crystal  symmetry  case  functional  remark  result
Ru2Al3  I4/mmm  F trapped at a vacancy of Ru, F next to 5 Al  r2SCAN meta-GGA  rough, from a coarse k-mesh  relaxation volume 3.8 Å³
HfO4Zr  Pc, monoclinic  nearest-neighbor V_O–V_O pair, atomically ordered alloy, global-minimum geometry for each charge state q  HSE06 hybrid DFT  the pair may not be bound; an unsure charge correction; not checked against measurements  ΔV_rel (q = +4, EF = EV) -0.3 Å³; relaxation volume at charge +4, Fermi level at the bottom of the conduction band 6.7 Å³
ZB AsGa  -  nearest-neighbor Cu_Ga–H_i pair, most stable geometry for each charge state  r2SCAN meta-GGA  -  ΔV_rel (q = -1, EF = EV) 4.7 Å³; relaxation volume at charge -1, Fermi level at the bottom of the conduction band -13.0 Å³; dE_f/dε_∥ ((001) biaxial strain, tension positive, charge state -1, EF = E_VBM) -24 meV/%; strain coefficient of the formation energy for uniaxial stress along [110], tension positive, charge state q = -1, EF = VBM -12 meV/%
beta-Ga2O3  C2/m  C on O's site, in its lowest form at each charge  DD-r2SCAN  not checked against measurements  ΔV_rel (q = -1, EF = EV) 6.0 Å³; relaxation volume at charge -1, Fermi level at the bottom of the conduction band -1.2 Å³
tetragonal GeO2  -  nearest-neighbor V_O–V_O pair, most stable geometry for each charge state  r2SCAN meta-GGA  not checked against measurements  ΔV_rel (q = +1, EF = EV) 5.6 Å³; relaxation volume at charge +1, Fermi level at the bottom of the conduction band 13.8 Å³
hexagonal La2O3  -  Sc_La center, most stable geometry for each charge state  DD-r2SCAN  not checked against measurements  ΔV_rel (q = -1, EF = EV) -3.7 Å³; relaxation volume at charge -1, Fermi level at the bottom of the conduction band -4.2 Å³
m-HfO2  -  Ir_Hf center, most stable geometry for each charge state  r2SCAN meta-GGA  not checked against measurements  relaxation volume in charge state 0 -0.9 Å³
diamond-cubic Ge  -  O_Ge center, most stable geometry for each charge state  DD-r2SCAN  -  ΔV_rel (q = -1, EF = EV) -10.7 Å³; relaxation volume at charge -1, Fermi level at the bottom of the conduction band -18.5 Å³; lower bound over defect orientations of the formation energy change per unit tensile biaxial strain in the (001) plane, charge -1, Fermi level at VBM -3 meV/%; largest (most positive) strain derivative of the formation energy among defect orientations, (001) biaxial tension, charge state -1, Fermi level at the valence band maximum 199 meV/%; strain sensitivity of the defect formation energy under [110] uniaxial tensile stress, signed minimum over orientations (q = -1, Fermi level at VBM) -1 meV/%; maximum strain derivative of the defect formation energy over orientations, uniaxial tension along [110], charge state -1, Fermi level at the VBM 136 meV/%
GaInO4Zn  P2/m, monoclinic  nearest-neighbor N_O–Sn_In pair, ordered cations, ground-state configuration in each charge state  HSE06 hybrid DFT  the pair may not be bound; not checked against measurements  ΔV_rel (q = +1, EF = EV) 3.1 Å³; relaxation volume at charge +1, Fermi level at the bottom of the conduction band 6.8 Å³
c-BN  -  nearest-neighbor V_N–H_i pair, most stable geometry for each charge state  r2SCAN meta-GGA  not checked against measurements  ΔV_rel (q = +1, EF = EV) 2.3 Å³; relaxation volume at charge +1, Fermi level at the bottom of the conduction band 2.8 Å³; dE_f/dε_∥ ((001) biaxial strain, tension positive, charge state +1, EF = E_VBM) -88 meV/%; strain sensitivity of the defect formation energy under [110] uniaxial tensile stress, signed minimum over orientations (q = +1, Fermi level at VBM) -81 meV/%; maximum strain derivative of the defect formation energy over orientations, uniaxial tension along [110], charge state +1, Fermi level at the VBM -7 meV/%
HfO4Si  I4_1/amd, tetragonal  V_Hf center, most stable geometry for each charge state  r2SCAN meta-GGA  a doubtful state; not checked against measurements  ΔV_rel (q = -4, EF = EV) 13.1 Å³; relaxation volume at charge -4, Fermi level at the bottom of the conduction band -2.8 Å³; dE_f/dε_∥ ((001) biaxial strain, tension positive, charge state -4, EF = E_VBM) -175 meV/%; strain coefficient of the formation energy for uniaxial stress along [100], tension positive, charge state q = -4, EF = VBM -83 meV/%
beta-CSi  -  B_C center, most stable geometry for each charge state  HSE06 hybrid DFT  not checked against measurements  relaxation volume in charge state 0 4.8 Å³; rate of change of formation energy with (001) in-plane biaxial tensile strain at charge 0 -93 meV/%; rate of change of the formation energy with uniaxial-stress tensile strain along [110], q = 0, lowest value over orientations -74 meV/%; highest slope of formation energy vs. tensile strain among defect orientations, uniaxial stress along [110], charge 0 -25 meV/%
C  Fd-3m  N on C's site next to Si on C's site, in its lowest form at each charge  HSE06 hybrid DFT  -  ΔV_rel (q = +1, EF = EV) 8.2 Å³; relaxation volume at charge +1, Fermi level at the bottom of the conduction band 9.1 Å³; dE_f/dε_∥ ((001) biaxial strain, tension positive, charge state +1, EF = E_VBM) -425 meV/%; strain sensitivity of the defect formation energy under [110] uniaxial tensile stress, signed minimum over orientations (q = +1, Fermi level at VBM) -221 meV/%; maximum strain derivative of the defect formation energy over orientations, uniaxial tension along [110], charge state +1, Fermi level at the VBM -200 meV/%
TaSi2  P6222  interstitial Si  r2SCAN meta-GGA  -  defect relaxation volume (243-site supercell) 18.3 Å³; distance from the point-defect atom to the closest silicon atom 2.22 angstrom
TiSi  Pnma  interstitial P  r2SCAN meta-GGA  -  defect relaxation volume (192-site supercell) 17.0 Å³; distance from the point-defect atom to the closest titanium atom 2.27 angstrom; QTAIM charge of the P defect atom -1.63 e
wurtzite ZnO  P63mc  Cu on Zn's site next to a vacancy of Zn, in its lowest form at each charge  DD-r2SCAN  not checked against measurements  ΔV_rel (q = -1, EF = EV) -0.2 Å³; relaxation volume at charge -1, Fermi level at the bottom of the conduction band -2.7 Å³; dE_f/dε_∥ ((001) biaxial strain, tension positive, charge state -1, EF = E_VBM) 1 meV/%; strain sensitivity of the defect formation energy under [100] uniaxial tensile stress, signed minimum over orientations (q = -1, Fermi level at VBM) -6 meV/%; maximum strain derivative of the defect formation energy over orientations, uniaxial tension along [100], charge state -1, Fermi level at the VBM 13 meV/%
AlRh  Pm-3m, cubic  V_Al center  r2SCAN meta-GGA  -  defect relaxation volume (108-site supercell) -6.2 Å³
bixbyite In2O3  Ia-3, cubic  nearest-neighbor Si_In–O_i pair, most stable geometry for each charge state  DD-r2SCAN  not checked against measurements  ΔV_rel (q = +2, EF = EV) -3.0 Å³; relaxation volume at charge +2, Fermi level at the bottom of the conduction band 8.4 Å³
w-AlN  -  Na_i center, in the lowest-lying minimum on its diffusion path  DFT (PBEsol)  depends on the cell's size; not checked against measurements  ΔV_rel (q = +1, EF = EV) 10.3 Å³; relaxation volume at charge +1, Fermi level at the bottom of the conduction band 16.9 Å³
MgO  Fm-3m, cubic  Cr_Mg center, most stable geometry for each charge state  DD-r2SCAN  not checked against measurements  ΔV_rel (q = +1, EF = EV) -0.7 Å³; relaxation volume at charge +1, Fermi level at the bottom of the conduction band 9.6 Å³
monoclinic ZrO2  P21/c  interstitial C, in the lowest form on its migration path  DFT (PBEsol)  a rival form or path lies close; not checked against measurements  ΔV_rel (q = +4, EF = EV) 15.3 Å³; relaxation volume at charge +4, Fermi level at the bottom of the conduction band 19.2 Å³
fcc Ag  -  S_Ag center  r2SCAN meta-GGA  the same calculation in PBEsol missed its lab check  relaxation volume 1.3 Å³; formation energy sensitivity to equibiaxial tensile strain in the (111) plane, ∂E_form/∂ε -9 meV/%; slope of defect formation energy vs. axial tensile strain, uniaxial stress in the [100] direction -1 meV/%
bixbyite O3Y2  -  Cu_Y center, most stable geometry for each charge state  HSE06 hybrid DFT  not checked against measurements  ΔV_rel (q = -1, EF = EV) -2.6 Å³; relaxation volume at charge -1, Fermi level at the bottom of the conduction band -7.3 Å³
C54 Si2Ti  -  In_Si center  r2SCAN meta-GGA  not checked against measurements  relaxation volume 11.2 Å³; formation energy sensitivity to equibiaxial tensile strain in the (001) plane, ∂E_form/∂ε -162 meV/%; slope of defect formation energy vs. axial tensile strain, uniaxial stress in the [100] direction -79 meV/%
rutile SnO2  P42/mnm  Ga on Sn's site, in its lowest form at each charge  HSEsol  not checked against measurements  ΔV_rel (q = -1, EF = EV) -4.0 Å³; relaxation volume at charge -1, Fermi level at the bottom of the conduction band -12.5 Å³; dE_f/dε_∥ ((001) biaxial strain, tension positive, charge state -1, EF = E_VBM) 38 meV/%; strain coefficient of the formation energy for uniaxial stress along [100], tension positive, charge state q = -1, EF = VBM 8 meV/%
zincblende GeSi  -  Se_Si center, atomically ordered alloy, global-minimum geometry for each charge state q  HSE06 hybrid DFT  not checked against measurements  ΔV_rel (q = +1, EF = EV) 9.3 Å³; relaxation volume at charge +1, Fermi level at the bottom of the conduction band 6.5 Å³; dE_f/dε_∥ ((001) biaxial strain, tension positive, charge state +1, EF = E_VBM) -64 meV/%; strain coefficient of the formation energy for uniaxial stress along [110], tension positive, charge state q = +1, EF = VBM -31 meV/%
bcc Ta  -  Ru_Ta center  r2SCAN meta-GGA  the same calculation in PBEsol missed its lab check  relaxation volume -5.6 Å³; formation energy sensitivity to equibiaxial tensile strain in the (110) plane, ∂E_form/∂ε 67 meV/%; slope of defect formation energy vs. axial tensile strain, uniaxial stress in the [100] direction 18 meV/%
CoSi  P2_13, cubic  fluorine trapped by the cobalt vacancy, F adjacent to 1 Si  r2SCAN meta-GGA  rough, from a coarse k-mesh  relaxation volume 4.1 Å³
sapphire (Al2O3)  -  Mo_i center, most stable geometry for each charge state  r2SCAN meta-GGA  not checked against measurements  relaxation volume in charge state 0 18.5 Å³; rate of change of formation energy with (001) in-plane biaxial tensile strain at charge 0 -461 meV/%; ∂E_form/∂ε for [100] uniaxial loading with free lateral relaxation, tensile strain positive, charge 0 -163 meV/%
CaF2-type NiSi2  -  Ga_Si center  RPBE  not checked against measurements  relaxation volume 1.7 Å³; formation energy sensitivity to equibiaxial tensile strain in the (001) plane, ∂E_form/∂ε -8 meV/%; slope of defect formation energy vs. axial tensile strain, uniaxial stress in the [100] direction -2 meV/%
diamond cubic Si  -  nearest-neighbor Al_Si–C_i pair, most stable geometry for each charge state  r2SCAN meta-GGA  -  relaxation volume in charge state 0 11.6 Å³; (dE_f/dε_∥)_min over orientations, (001) biaxial strain, tension positive, q = 0 -162 meV/%; upper bound over defect orientations of the formation energy change per unit tensile biaxial strain in the (001) plane, defect charge 0 58 meV/%; rate of change of the formation energy with uniaxial-stress tensile strain along [110], q = 0, lowest value over orientations -76 meV/%; highest slope of formation energy vs. tensile strain among defect orientations, uniaxial stress along [110], charge 0 100 meV/%
Si3Ti5  P6_3/mcm, hexagonal  off-center substitutional N at the Ti site, Ti(4d) site  r2SCAN meta-GGA  -  defect relaxation volume (192-site supercell) -1.3 Å³; distance from the point-defect atom to the closest silicon atom 1.77 angstrom; off-centre displacement of the N defect atom from its site 1.38 angstrom